Calculated properties

According to rev-vdW-DF2 with HSE06 band edges, N on Se's site in orthorhombic Sb2Se3 (space group Pnma) (on the 4c site with 3 Sb neighbours at a mean 2.87 Å, with the pure elements as reservoirs) (remark: not checked against measurements) has an energy of defect formation with the Fermi level at the gap centre of 2.02 eV and a q minimizing the formation energy E_f(q) at E_F = E_g/2 above the VBM of -1 e.

At the r²SCAN with HSE06 band edges level, argon in an interstitial position in ordered Ga0.75Al0.25P (space group P-43m, no. 215) (an ordered alloy, with the pure elements as reservoirs) (remark: a lower state may be missing; not checked against measurements) shows an energy of defect formation with the Fermi level at the gap centre of 5.78 eV and a q minimizing the formation energy E_f(q) at E_F = E_g/2 above the VBM of 0.00 e.